Formula & System & Method & Remark & Result \\
\hline
the reaction Ni(CH3C(CH2)CH3)* → Ni* + CH3C(CH2)CH3* on Al-terminated NiAl(100) & - & RPBE//rev-vdW-DF2 & this method puts whole depositions too far uphill & reaction energy (each species adsorbed separately) 0.07 eV \\
Al–I bond cleavage in surface-bound Al(CH$_3$CH(CH$_2$)CH$_3$)3I, giving adsorbed Al(CH$_3$CH(CH$_2$)CH$_3$)3 and adsorbed I, on Al/Cu-terminated η2-CuAl(001) (lattice axes b < c < a) & - & RPBE//rev-vdW-DF2 & this method puts whole depositions too far uphill; a pose with a barely broken bond is lower & reaction energy (each species adsorbed separately) -0.14 eV \\
reaction Ni(acac)2* → Ni(CH3C(O)CHC(CH2)O)(acac)* + H* on Ni/Si-terminated NiSi(010) (axes b < a < c) & acac: acetylacetonate & optB88-vdW//rev-vdW-DF2 & this method puts whole depositions too far uphill & reaction energy (each species adsorbed separately) -0.53 eV \\
Si$_3$H$_8$* → SiH$_3$SiHSiH$_3$* + H* step on Si-terminated TaSi$_2$(10$\bar{1}$2) at a CH$_3$ precoverage of 7.9 nm⁻² & 1.53 nm² cell & RPBE//rev-vdW-DF2 & not checked against measurements; the surface itself rearranges; the layer rearranges into a lower form than its reference; an adsorbed state may be short-lived; it may split as it lands; the layer rearranges into a higher form than its reference, and a lower one may exist; the layer has a lower arrangement that the search missed & reaction energy (each species adsorbed separately) 0.91 eV \\
the reaction SiH3Cl* → SiH2Cl* + H* on Si-terminated tetragonal MoSi2(112) precovered with 19.4 Mo per nm² & 1.24 nm² cell & optB88-vdW//rev-vdW-DF2 & not checked against measurements; an adsorbed state may be short-lived; it may split as it lands & reaction energy (each species adsorbed separately) -2.10 eV \\
CH$_3$CH$_2$CH$_2$CH* → CH$_3$CH$_2$CH$_2$C* + H* on Co/Si-terminated CoSi$_2$(110) & - & optB88-vdW//rev-vdW-DF2 & not checked against measurements & reaction energy (each species adsorbed separately) 0.50 eV \\
cyclo[CCH$_2$CHCHCCHCHCH]* + O* → cyclo[CCHCHCHCCHCHCH]* + OH* on Rh(100) & - & r²SCAN+rVV10//rev-vdW-DF2 & not checked against measurements & reaction energy (each species adsorbed separately) -0.18 eV \\
the reaction SiH2CH3* → CH3* + SiH2* on Si-terminated ZrSi2(021) (axes c < a < b) & - & r²SCAN+rVV10//rev-vdW-DF2 & not checked against measurements & reaction energy (each species adsorbed separately) -0.32 eV \\
reaction HF* + O* → OH* + F* on Al/Cu-terminated θ-CuAl2(101) & - & r²SCAN+rVV10//rev-vdW-DF2 & not checked against measurements & reaction energy (each species adsorbed separately) -1.08 eV \\
step CH$_3$OH* → CH$_3$O* + H* on DMPD-precovered Ru(10$\bar{1}$5) (1.2 DMPD/nm²) & 1.69 nm² cell, dmpd: 2,4-dimethylpentadienyl & rev-vdW-DF2 & not checked against measurements & reaction energy (each species adsorbed separately) -0.76 eV \\
a-SiO$_2$ (4.1 OH/nm²) & reaction O-H* + (O)2Zr(NEtMe)2* → (O)3Zr(NEtMe)* + HNEtMe (later ligand exchange; following O-H* + Zr(NEtMe)4 → O-Zr(NEtMe)3* + HNEtMe and then O-H* + O-Zr(NEtMe)3* → (O)2Zr(NEtMe)2* + HNEtMe; the grafted Zr is bonded to two O of the surface), 1.45 nm² cell & HSE06-D3(BJ)//r²SCAN+rVV10 & not checked against measurements; may be largely strain; one patch of a glass that a learned potential made & reaction energy (to the separated products) 0.41 eV; reaction energy (to the adsorbed products, before desorption) -0.48 eV; desorption energy of the gaseous product 0.89 eV \\
reaction Ir(MeCp)(chd)* + O* → Ir(cyclo[C(CH2)CHCHCHCH])(chd)* + OH* on Ir(100) & chd: 1,3-cyclohexadiene & r²SCAN+rVV10//rev-vdW-DF2 & this method puts whole depositions too far uphill; an adsorbate's ring lies on the surface, and has nearly left its metal & reaction energy (each species adsorbed separately) -1.64 eV \\
bond-breaking step CH$_3$CH$_2$I* → C$_2$H$_5$* + I* on chlorine-precovered molybdenum (110), 8.9 Cl nm⁻² & 1.12 nm² cell & optB88-vdW//rev-vdW-DF2 & not checked against measurements; the layer rearranges into a higher form than its reference, and a lower one may exist & reaction energy (each species adsorbed separately) 0.70 eV \\
bare AlN(000$\bar{1}$)-2×2 surface with Al adatoms & reaction Si2H6(g) → SiH3* + SiH3* (dissociative adsorption; SiH3 goes to the N rest atom and SiH3 to the Al adatom) at an adatom and the nearest rest atom (bare Al and bare N), 1.00 nm² cell & ωB97M-V//r²SCAN+rVV10 & not checked against measurements & reaction energy (from the separated reactants to the product) -3.46 eV \\
bond scission in SiH$_2$Br$_2$* yielding SiH$_2$Br* + Br* on Si-terminated HfSi(210) (axes chosen so that b < c < a) & - & optB88-vdW//rev-vdW-DF2 & not checked against measurements & reaction energy (each species adsorbed separately) -0.56 eV \\
amorphous Si$_2$N$_2$O with 1.7 × 10¹⁴ NH$_2$/cm², 3.4 × 10¹⁴ OH/cm² and 3.4 × 10¹⁴ NH/cm² & etch step (*O)SiF3 + HCl(g) → *OH + SiClF3(g) (HCl breaking the last Si-O back bond; once the site has reacted with 2 HF; the site also has a dative bond to *NH2), at the Si that starts bonded to F at 1.64, F at 1.64, F at 1.67, N at 1.75 and O at 1.77 Å, whose 1.77 Å bond breaks, 1.18 nm² cell & r²SCAN+rVV10 & not checked against measurements; its edge-sharing tetrahedra may be unusually reactive; one patch of a glass that a learned potential made; one site of one small amorphous model; the reference surface relaxed to a lower form; the surface is metastable, as it has a lower form & reaction energy (from the separated reactants to the separated products) 0.26 eV \\